Calculated properties

With MACE-MPA-0 (machine-learned potential), we obtain for BeHgMg2Se4 (R3m) (remark: without LO-TO splitting) a highest zone-center phonon of 512 cm-1. Calculations on Cd3Hg2SeTe4 (R3m) with DFT-PBEsol yield a formation energy of -0.3 eV/atom.